{"formula": "Br6 Cd1 K1 Tl1", "sg": "P312, #149", "xc": "r2SCAN+rVV10", "me* [m₀]": 0.69}
{"formula": "Cr1 O8 P2 V1", "sg": "P1, #1", "xc": "r2SCAN+U", "me* [m₀]": 18.00}
{"formula": "Ag1 K1 Pu1 Te3", "sg": "Cmcm, #63", "xc": "r2SCAN+rVV10", "me* [m₀]": 6.10}
{"formula": "CaGd2S2F4", "sg": "I4/mmm", "xc": "r2SCAN meta-GGA", "me* [m₀]": 0.62}
{"formula": "Zr6AsCl15", "sg": "Im-3m", "xc": "r2SCAN meta-GGA", "me* [m₀]": 1.20}
{"formula": "Ba1 Cl6 Os1", "sg": "R-3m, #166", "xc": "r2SCAN+rVV10", "me* [m₀]": 7.40}
{"formula": "Ra2LaRuO6", "sg": "Fm-3m", "xc": "r2SCAN meta-GGA", "me* [m₀]": 1.00}
{"formula": "Na3 P2 Sb1 Sr3", "sg": "P-62m, #189", "xc": "r2SCAN+rVV10", "me* [m₀]": 0.31}